Within r2SCAN, the a-HfO2/crystalline WZrC2 interface, interfacial oxygen 2 nm⁻² (remark: a learned potential made the glass; this method failed its lab check) is found to have an effective workfunction Φ_eff of 4.760 eV.